Computed values

Q: What does mBEEF give for ScAgGa in P-6m2?
A: The density of states within about 0.2 eV of the Fermi energy is 0.650 states/eV per atom and the Fermi velocity averaged over the Fermi surface is 4.600 10⁵ m/s.